Q: What does rVV10 give for triclinic C$_{18}$H$_{12}$P$_{4}$ in P$\bar{1}$?
A: The m$_{e}$* is 1.11 m_e.